First-principles data

crystal & space group & system & functional & harmonic mean of the directional hole effective masses [m_0] & E_strain [meV per atom] & mean in-plane normal stress in the tension-positive convention [GPa] \\
\hline
S3Sr & Aea2 & -1.2% (001) biaxial strain & DFT-PBEsol & 0.660 & 1.221 & -0.689 \\